Simulation summary

Formula; System; Method; Remark; ²⁹Si isotropic hyperfine coupling constant [MHz]; ²⁹Si dipolar hyperfine coupling T (A∥ = a_iso + 2T) [MHz]
3C-SiC; Mg_Si, 3C polytype, charge -1, spin 1/2, about C3v symmetry, nucleus: Si with 4 C at 1.86 to 1.89 Å, 1.86 Å from the atom with the most spin, mean of 3 alike; HSE06; the isotropic part lacks core polarization; 27.5; 0.63
diamond cubic Si; Sb_Si–Au_Si, charge +1, spin 1/2, about Cs symmetry, nucleus: Si with 4 Si at 2.35 to 2.36 Å, 3.77 Å from the atom with the most spin, mean of 2 alike; HSE06; "the ground state is unsure; the isotropic part lacks core polarization"; -17.9; -4.63